Simulation summary

DFT (r2SCAN) run on ferroelectric LiNbO3 (R3c) finished: highest phonon frequency = 889 cm-1, mean phonon frequency = 375 cm-1, Debye temperature of the mean phonon frequency = 719 K, widest phonon gap = 155 cm-1, zero point energy = 69.7 meV/atom, isochoric specific heat at 298 K = 0.637 J/(g K); vs measured: Debye temperature 569.2 K (293 K, from elastic constants, Hill average from single-crystal elastic constants, resonance)
DFT (r2SCAN) run on Tl2SiF6 (Fm-3m, cubic) finished: highest phonon frequency = 765 cm-1, highest longitudinal phonon frequency at gamma = 765 cm-1, mean phonon frequency = 289 cm-1, Debye temperature of the mean phonon frequency = 554 K, widest phonon gap = 156 cm-1, zero point energy = 53.7 meV/atom